First-principles data

crystal  space group  case  method  remark  result  measured
Sr2UCdO6  No. 225  -  DFT-PBEsol  -  cell volume per atom 15 A^3/atom  -
LiMoPO  Pmma  -  PET-OMat-S (machine-learned potential)  -  cell volume per atom 15 A^3/atom  -
In2AsSb  No. 216  -  DFT-r2SCAN  -  ΔHf -0.3 eV per atom  -
ScSiGe  Cmcm  -  DFT-PBEsol  without LO-TO splitting  maximum zone-center phonon frequency (no LO-TO splitting) 336 1/cm  -
Zr4NO  No. 65  -  MS-B86bl  -  calculated band-gap energy 0.0 eV  -
Sn4SiS4Se6  No. 156  -  PET-OMat-S+D3(BJ) (machine-learned potential)  without LO-TO splitting  maximum zone-center phonon frequency (no LO-TO splitting) 435 1/cm  -
hexagonal ZnS  -  -  rVV10  -  ΔHf -0.9 eV per atom  ZnS (sphalerite, F-43m): formation enthalpy = -206 kJ/mol (298 K)
MgZnSeTe  No. 160  -  DFT-PBEsol  -  a-axis length 4.231 Å; c 21.17 Å; crystallographic density Dx 4.495 g/cm3; mean nearest-neighbor separation 2.567 Å  -
LaP  No. 221  -  DFT-PBEsol  doubtful: the cell is unstable against strain in DFT  elastic stiffness coefficient c11 123.5 GPa; elastic stiffness coefficient c12 56.76 GPa; elastic stiffness coefficient c13 55.23 GPa; elastic stiffness coefficient c33 126.5 GPa; elastic stiffness coefficient c44 -15.13 GPa  -
BaNi2Ge2O8  P-3  -  PBE+U  -  cell volume per atom 17 A^3/atom  -
BaAg2As2  No. 139  -  TM  -  electronic DOS in a window of about ±0.2 eV centered on the Fermi energy 0.394 states/eV per atom  -
AuCuFe2O4  No. 187  ε_biax = +1.2% in the (0001) plane  LAK  -  maximum local spin moment 4.144 μB  -
Ba2InSbP  P21/m  at 0.5 GPa  DFT-r2SCAN  -  longest P–neighbour distance in the first coordination sphere 2.508 Å; volumetric strain -1.751 %  -
Mo2Ga2C  No. 194  -  rSCAN  -  electronic DOS in a window of about ±0.2 eV centered on the Fermi energy 0.397 states/eV per atom  -
CoAg6Al  No. 123  -  DFT-PBEsol  -  magnetic moment 0.0 μB/atom  -
SrMg2Te3  No. 164  -  DFT-PBEsol  -  effective mass of electrons 0.27 m_0  -
InPd4BiSb2  No. 1  -  DFT-PBEsol  -  ΔHf -0.4 eV per atom  -
Zr2Se3Te  No. 187  -  TASK  doubtful: so small a gap may close between the k-points  calculated band-gap energy 0.1 eV  -
Pb2Zn3Se5  No. 160  under 3 GPa pressure  BEEF-vdW  -  calculated band-gap energy 0.6 eV  -
CoPd2CuSn4  P3m1  -  PET-OMat-S (machine-learned potential)  -  compression modulus 98 GPa  -
Hf2PtSi2  No. 71  -  OFR2  -  calculated band-gap energy 0.0 eV  -
RuCo3  No. 187  -  r²SCAN+SOC  -  electronic DOS in a window of about ±0.2 eV centered on the Fermi energy 0.949 states/eV per atom; maximum local spin moment 1.850 μB; maximum absolute m_orb over all atomic sites 0.092 μB  -
Nb4Al  No. 69  -  DFT-PBEsol  -  ΔHf -0.1 eV per atom  -
MgHg5Se6  R32  on the lattice of MgPb5Se6  DFT-HSE06  -  calculated band-gap energy 0.0 eV  -
CuSiF6  No. 163  -  DFT-PBEsol  -  cell volume per atom 11 A^3/atom  -
Zr2Al3  No. 43  ε_biax = -1% in the (001) plane  MS-B86bl  -  electronic DOS in a window of about ±0.2 eV centered on the Fermi energy 0.528 states/eV per atom; E_strain 2.765 meV atom⁻¹; average in-plane stress (tensile positive) -2.438 GPa  -
Y2S3  P-3m1  -  DFT-r2SCAN  -  compression modulus 72 GPa  -
BaPbTa2O6  No. 123  +2% biaxial (001) strain at constant perpendicular cell length  DFT-PBEsol  -  electronic DOS in a window of about ±0.2 eV centered on the Fermi energy 0.358 states/eV per atom; E_strain 14.82 meV atom⁻¹; average in-plane stress (tensile positive) 8.738 GPa  -
CS14  No. 166  ε_biax = +1.5% in the (0001) plane  DFT-r2SCAN  -  harmonic mean of the directional hole effective masses 2.973 m_0  -
Sn9Si2C  No. 156  -  DFT-r2SCAN  -  cell volume per atom 29 A^3/atom  -
HfTiGe2O8  No. 44  ε_biax = +0.75% in the (001) plane  DFT-PBEsol  -  E_strain 1.120 meV atom⁻¹; average in-plane stress (tensile positive) 2.597 GPa  -
Tl2Li2SeTe  P4mm  -  DFT-HSE06  -  calculated band-gap energy 1.3 eV  -